DFT results

1. RuCo2Si6 (space group P-3m1), -3% uniaxial strain along [0001]: GGA-PBE electronic density of states near the Fermi level (within about 0.2 eV) 0.389 states/eV per atom
2. Nb$_{4}$AsP$_{3}$ (space group C2), biaxial ε$_{∥}$ = +1.6%, (001) plane: revTPSS electronic density of states near the Fermi level (within about 0.2 eV) 0.141 states/eV per atom